Calculated properties

With r²SCAN, we obtain for Nb3B4 (Immm) (remark: not checked against measurements) a percentage Nb p character of the projected density of states at the Fermi level of 1 %, a Nb d-orbital share of the PDOS at E$_F$ of 84 %, a B s contribution to the projected density of states at the Fermi level of 1 % and a percentage B p character of the projected density of states at the Fermi level of 14 %.